Calculated properties

[Boltzmann equation in the hybrid HSE06] ZnInAsTe (space group Pmn2_1), temperature: 300: Tr(κ_ph)/3 at 300 K at the HSE06 level = 11.32 W/(m·K), lowest directional lattice thermal conductivity at 300 K from the Boltzmann transport equation with HSE06 = 10.40 W/(m·K), ratio of maximum to minimum directional lattice thermal conductivity at 300 K from the Boltzmann transport equation with HSE06 = 1.22, phonon ⟨Γ/ω⟩ at 300 K (HSE06, BTE) = 1.26 %, relative coherence contribution to the lattice thermal conductivity at 300 K (BTE, HSE06) = 0.77 %
[Boltzmann equation in the hybrid HSE06] AlCrO3 (space group R-3), temperature: 300 (remark: without scattering by spins): Tr(κ_ph)/3 at 300 K at the HSE06 level = 33.01 W/(m·K), lowest directional lattice thermal conductivity at 300 K from the Boltzmann transport equation with HSE06 = 32.46 W/(m·K), ratio of maximum to minimum directional lattice thermal conductivity at 300 K from the Boltzmann transport equation with HSE06 = 1.05
[Boltzmann equation in the hybrid HSE06] LuMoO4 (space group P-1), temperature: 300: Tr(κ_ph)/3 at 300 K at the HSE06 level = 6.89 W/(m·K), lowest directional lattice thermal conductivity at 300 K from the Boltzmann transport equation with HSE06 = 4.95 W/(m·K), ratio of maximum to minimum directional lattice thermal conductivity at 300 K from the Boltzmann transport equation with HSE06 = 1.72, phonon ⟨Γ/ω⟩ at 300 K (HSE06, BTE) = 1.68 %, relative coherence contribution to the lattice thermal conductivity at 300 K (BTE, HSE06) = 3.74 %
[Boltzmann equation in the hybrid HSE06] Cu3MgFe2O8 (space group C2/m), temperature: 300 (remark: without scattering by spins): Tr(κ_ph)/3 at 300 K at the HSE06 level = 24.9 W/(m·K), lowest directional lattice thermal conductivity at 300 K from the Boltzmann transport equation with HSE06 = 22.04 W/(m·K), ratio of maximum to minimum directional lattice thermal conductivity at 300 K from the Boltzmann transport equation with HSE06 = 1.25
[Boltzmann equation in the hybrid HSE06] YSbO4 (space group P2_1/c), temperature: 300: Tr(κ_ph)/3 at 300 K at the HSE06 level = 6.46 W/(m·K), lowest directional lattice thermal conductivity at 300 K from the Boltzmann transport equation with HSE06 = 5.30 W/(m·K), ratio of maximum to minimum directional lattice thermal conductivity at 300 K from the Boltzmann transport equation with HSE06 = 1.53, phonon ⟨Γ/ω⟩ at 300 K (HSE06, BTE) = 1.50 %, relative coherence contribution to the lattice thermal conductivity at 300 K (BTE, HSE06) = 6.00 %
[Boltzmann equation in the hybrid HSE06] AgZnGaTe3 (space group C2221), temperature: 300: Tr(κ_ph)/3 at 300 K at the HSE06 level = 3.09 W/(m·K), lowest directional lattice thermal conductivity at 300 K from the Boltzmann transport equation with HSE06 = 2.75 W/(m·K), ratio of maximum to minimum directional lattice thermal conductivity at 300 K from the Boltzmann transport equation with HSE06 = 1.21, phonon ⟨Γ/ω⟩ at 300 K (HSE06, BTE) = 1.79 %, relative coherence contribution to the lattice thermal conductivity at 300 K (BTE, HSE06) = 3.63 %
[Boltzmann equation in the hybrid HSE06] Mg4TiN4 (space group Cmcm), temperature: 300: Tr(κ_ph)/3 at 300 K at the HSE06 level = 13.6 W/(m·K), lowest directional lattice thermal conductivity at 300 K from the Boltzmann transport equation with HSE06 = 11.88 W/(m·K), ratio of maximum to minimum directional lattice thermal conductivity at 300 K from the Boltzmann transport equation with HSE06 = 1.25, phonon ⟨Γ/ω⟩ at 300 K (HSE06, BTE) = 1.64 %, relative coherence contribution to the lattice thermal conductivity at 300 K (BTE, HSE06) = 4.64 %
[Boltzmann equation in the hybrid HSE06] Ni2Mn3O8 (space group R-3m), temperature: 300 (remark: without scattering by spins): Tr(κ_ph)/3 at 300 K at the HSE06 level = 16.76 W/(m·K), lowest directional lattice thermal conductivity at 300 K from the Boltzmann transport equation with HSE06 = 7.89 W/(m·K), ratio of maximum to minimum directional lattice thermal conductivity at 300 K from the Boltzmann transport equation with HSE06 = 2.69
[Boltzmann equation in the hybrid HSE06] CuZn2AlSe4 (space group I-4), temperature: 300: Tr(κ_ph)/3 at 300 K at the HSE06 level = 7.77 W/(m·K), lowest directional lattice thermal conductivity at 300 K from the Boltzmann transport equation with HSE06 = 7.52 W/(m·K), ratio of maximum to minimum directional lattice thermal conductivity at 300 K from the Boltzmann transport equation with HSE06 = 1.05, mean fractional phonon linewidth ⟨Γ/ω⟩ at T = 300 K from HSE06 = 1.3 %, relative coherence contribution to the lattice thermal conductivity at 300 K (BTE, HSE06) = 1.48 %